Simulation summary

a-InZnO (In:Zn = 1:3), O atom (neighbours Zn at 2.08 Å (which has 4 O), Zn at 2.14 Å (4 O), In at 2.14 Å (5 O), Zn at 2.18 Å (5 O), In at 2.21 Å (4 O); 2.56 Å from the defect) at an O vacancy holding one H (charge +1; as H on metal; the missing O was bonded to 2 In and 2 Zn; nearest metals Zn at 1.8 Å, In at 2.2 Å, In at 2.4 Å, Zn at 2.6 Å and Zn at 3.0 Å) / r2SCAN ΔSCF (remark: not checked against measurements; a learned potential made the glass; without the cell's charged background, about 0.2 eV higher per unit of positive charge) / O 1s core-level binding energy shift relative to the O average in the defect-free film: 0.54 eV
gas-phase dissociative ionization e⁻ + GaMe2(NEtMe) → GaMe2⁺ + NEtMe + 2 e⁻ / ωB97M-V//ωB97X-D3(BJ) (remark: not checked against measurements) / thermochemical reaction threshold ΔE(0 K): 9.25 eV
Si(100)-(2×1) with Cl-Si-Si-Cl surface dimers (one Cl per dimer atom), reaction SiH3Cl → SiH3* + Cl* (opening one of the surface's Si-Si bonds), A = 1.18 nm² per cell / optB88-vdW//r2SCAN+rVV10 (remark: r2SCAN+rVV10 missed its lab check on barriers) / activation energy E_a referenced to the adsorbed state: 2.82 eV / apparent barrier (transition state vs. separated reactants): 2.55 eV
gaseous NiO(OH)⁻, triplet, anion of: hydroxooxonickel / r2SCAN-D4//ωB97X-D3(BJ) (remark: the singlet is spin-contaminated, so the true gap is probably about twice this) / electronic energy of the singlet state with respect to the triplet state: 0.44 eV
surface step CH₂CCHCH* + O* → CH₂CCHC* + OH* on the (111) face of iridium / harmonic transition-state theory on r2SCAN+rVV10//rev-vdW-DF2 (remark: the same calculation in rev-vdW-DF2 missed its lab check on barriers) / log10(k_f/s⁻¹) at 200 °C, per site at unit coverages: -1.0 / log10(k_f/s⁻¹) at 300 °C, per site at unit coverages: 1.5 / log10(k_f/s⁻¹) at 400 °C, per site at unit coverages: 3.3 / log10 of the reverse rate constant in s⁻¹ at 300 °C, per site at unit coverages: 3.6
β-Si3N4(0001) with 6.0 NH2 and 6.0 NH per nm², etch step (*N)2SiF2 + FNO(g) → (*N)SiF3 + *N(NO) (FNO breaking the Si-N back bond; once the site has reacted with 1 HF; the site also has a dative bond to *NH2), 1.50 nm² cell / r2SCAN+rVV10 / new silicon–fluorine bond length in the product: 1.68 Å / length of the new N-N bond in the product: 1.36 Å
bilayer-stepped 4H-SiC(0001), otherwise H-saturated, reaction AlCl3(g) → AlCl2* + Cl* (dissociative adsorption) at two neighbouring atoms of a step's edge (bare C and bare C), A = 2.62 nm² per surface cell / ωB97M-V//r2SCAN+rVV10 (remark: not checked against measurements) / ΔE_rxn from the separated reactants to the product: -2.18 eV
the gas-phase dissociative ionization e⁻ + SiCpF3 → SiF3 + Cp⁺ + 2 e⁻ / PBE0-D3(BJ)//ωB97X-D3(BJ) (remark: not checked against measurements) / thermochemical reaction threshold ΔE(0 K): 11.59 eV
gas-phase dissociation GeHEt⁻ → GeEt + H⁻ / ωB97M-V//ωB97X-D3(BJ) (remark: not checked against measurements) / ΔE of dissociation at 0 K: 2.89 eV
initially bare Si0.5Ge0.5(100), with buckled dimers (p(2×2)), after adsorbing 4.9 HF per nm², surface area of 1.23 nm² per cell / r2SCAN+rVV10 (remark: a rebuilt layer, which a real surface needn't reach; from a provisional projection; one random arrangement of the alloy) / avg. ICOHP(Si–Si) of intact backbonds before modification (lifted surface Si bound to 3 added F): -5.91 eV / ⟨ICOHP⟩ of intact backbonds to Si after modification (lifted surface Si bound to 3 added F): -6.35 eV
hafnium dioxide (Pca2₁), point defect Tiᵢ, at the energy minimum of the migration path / DFT (PBEsol) (remark: not checked against measurements) / min eig(P_ij), elastic dipole tensor, q = +4, E_F − E_VBM = 0 (positive for expansion): 16.4 eV / intermediate principal component of the defect elastic dipole in charge state +4, Fermi energy at the valence-band maximum, positive for a defect that expands the host: 24.7 eV / P_max(q = +4, E_F = E_VBM), largest eigenvalue of the elastic dipole tensor (positive = expansion): 44.6 eV
a-InGaZnO₄ cooled at a rate of 270 × 10¹² K/s, O atom (neighbours Ga at 1.91 Å (which has 5 O), Ga at 1.91 Å (5 O), In at 2.20 Å (5 O); 3.59 Å from the defect) at an O vacancy holding one H (charge -1; as H on metal; the missing O was bonded to 2 In and 1 Ga; nearest metals Zn at 1.5 Å, In at 1.9 Å, Zn at 2.1 Å, Zn at 2.6 Å and Ga at 3.0 Å) / LAK on r2SCAN geometries (remark: such values missed their lab check; a learned potential made the glass; metals trap two of the electrons, and in HSE06 such forms are almost never as stable as charge +1; includes a lasting rearrangement of the glass) / ¹⁷O C_Q: 3.06 MHz / electric field gradient asymmetry parameter: 0.78
amorphous In-Ga oxide (In:Ga = 1:2), Ga atom (neighbours O at 1.86, 1.87, 1.88 and 1.89 Å; nearest metal Ga at 2.91 Å; 2.47 Å from the defect) at interstitial H (charge +1; as a hydroxyl; nearest metals Ga at 2.5 Å, In at 2.6 Å, In at 2.6 Å, In at 2.9 Å and In at 2.9 Å) / r2SCAN ΔSCF (remark: not checked against measurements; a learned potential made the glass; includes a lasting rearrangement of the glass; without the cell's charged background, about 0.2 eV higher per unit of positive charge) / Ga 2p core-level binding energy shift relative to the Ga average in the defect-free film: 0.43 eV
Al-terminated Al₃Ti(110) with one Ti atom 1.3 Å below the surface replaced by O, O displaced from the lattice site after relaxation / BEEF-vdW on rescaled rev-vdW-DF2 geometries (remark: the same calculation in rev-vdW-DF2 missed its lab check on pure metals; metastable, as the impurity lies lower away from the site) / substitutional formation energy E_f (μ_O from gaseous H₂O minus H₂, μ_Ti from bulk solid Ti): 0.83 eV / ΔE_seg (this site minus the equivalent site at 4.0 Å depth): -0.69 eV
a-GaZnO (Ga:Zn = 1:1), O atom (bonded to 3 Ga and 1 Zn; to 2 Ga and 1 Zn without the defect; 3.52 Å from the defect) at interstitial H (charge -1; as a hydroxyl; nearest metals Ga at 2.4 Å, Zn at 2.4 Å, Ga at 2.7 Å, Ga at 2.8 Å and Ga at 2.8 Å) / HSE06 on r2SCAN geometries (remark: such values missed their lab check; a learned potential made the glass; metals trap two of the electrons, and in HSE06 such forms are almost never as stable as charge +1; includes a lasting rearrangement of the glass; the sign means little, as η is near 1) / ¹⁷O C_Q: 2.90 MHz
model 2 of an O vacancy with added 2 H near the a-SiO₂/a-InGaZnO₄ interface, depth in a-SiO₂ = 1.7 Å, relative to interface 1 / hybrid DFT (HSE06) (remark: one site in one model; includes a wider rearrangement of the stack; the passivant doesn't stay bonded at the defect; an unsure charge correction; its depth differs with its charge; not checked against measurements) / energy released on binding 2 free H atoms, for E_F = E_VBM of amorphous InGaZnO₄: 11.32 eV / E_b relative to 2 free H atoms (positive if bound), E_F at midgap of a-InGaZnO₄: 8.69 eV
a-InGaZnO (In:Ga:Zn = 1:1:2), Zn atom (bonded to 5 O; 3.60 Å from the defect) at interstitial H (charge +1; as a hydroxyl; nearest metals Zn at 2.3 Å, Zn at 2.5 Å, Ga at 2.5 Å, In at 2.9 Å and Ga at 3.0 Å) / DFT (r2SCAN) (remark: not checked against measurements; a learned potential made the glass; without the cell's charged background, about 0.2 eV higher per unit of positive charge; with the core hole its sign may differ) / initial-state Zn 1s core-level shift (CLS) from the mean Zn binding energy in the defect-free film: 0.11 eV / Zn 1s BE shift (initial state only, same atom, defective minus pristine): 0.22 eV
CH₃NH* → CH₃* + NH* reaction on silicon-terminated IrSi(011) (axes b < a < c) / r2SCAN+rVV10//rev-vdW-DF2 (remark: not checked against measurements) / ΔE of reaction with adsorbates at infinite separation: 0.16 eV
the reaction Ni(CH2CHCH2)(Cp)* → Ni(Cp)* + CH2CHCH2* on Al/Ni-terminated NiAl(110) precovered with 12.8 Al per nm², 0.94 nm² cell / optB88-vdW//rev-vdW-DF2 (remark: the same calculation in rev-vdW-DF2 missed its lab check on clean surfaces' barriers; DFT didn't follow the whole path) / barrier height from the adsorbed reactant to the transition state: 0.45 eV / transition-state energy referenced to the vapor-phase reactant: -0.42 eV
Ruddlesden-Popper Ca3Hf2O7, stress-free, space group Cmc21, the ideal Ruddlesden-Popper cell's axes a ≤ b / DFT (LDA) (remark: not checked against measurements) / average polar shift of Hf in the a direction: 0.039 Å / mean Hf polar displacement along the b axis: 0.039 Å / mean Hf polar displacement ⟨u_c⟩: 0.000 Å / polarization estimated from nominal ionic charges: 15.1 μC/cm2
bare W(110), reaction H2 → H* + H*, 1.13 nm² cell, gas at 10 Pa / transition-state theory on r2SCAN+rVV10 (remark: this method missed its lab check on barriers; assumes that the H is carried off; the adsorbed molecule has a nearly broken bond) / log10 of the net rate per site in s⁻¹ at 150 °C, ignoring competing reactions: 5.3 / log10 of the net rate per site in s⁻¹ at 250 °C, ignoring competing reactions: 5.2 / log10 of the net rate per site in s⁻¹ at 350 °C, ignoring competing reactions: 5.2 / log10 of the net rate per site in s⁻¹ at 450 °C, ignoring competing reactions: 5.1
uncovered (110) face of molybdenum, surface Mo atom (bonded to 10 Mo, and to 3 C of the adsorbate; 0.1 Å above the adsorbate-free surface's top heavy atom) beside intact adsorbed pyridine, coverage = 0.89/nm2 / r2SCAN+rVV10 / shortest Mo–Mo bond: 2.73 Å / longest Mo–Mo bond: 3.15 Å / d_min(Mo_surf–C_ads): 2.20 Å / longest Mo–C bond length to the adsorbate: 2.54 Å
clean germanium (001) surface with a 2×1 reconstruction, reaction 2 Sb (top layer) → Sb2(g) + a dimer vacancy (desorption of a group V dimer) at the two atoms of one dimer (bare Sb and bare Sb), A = 2.56 nm² per surface cell / HSE06-D3(BJ)//r2SCAN+rVV10 (remark: not checked against measurements; its electronic state is in doubt) / ΔE to the non-interacting products (reaction energy): 5.92 eV
the reaction 3/4 WSi2(s) + WOCl4(g) → 1/2 SiO2(s) + 7/4 W(s) + SiCl4(g) / r2SCAN+rVV10//rev-vdW-DF2 (remark: this method missed its lab check, putting depositions too far uphill) / reaction energy from total electronic energies: -3.29 eV / free energy of reaction, ΔG_r, at 200 °C and a partial pressure of 1 bar for each gas: -3.11 eV / free energy of reaction, ΔG_r, at 300 °C and a partial pressure of 1 bar for each gas: -3.08 eV / free energy of reaction, ΔG_r, at 400 °C and a partial pressure of 1 bar for each gas: -3.04 eV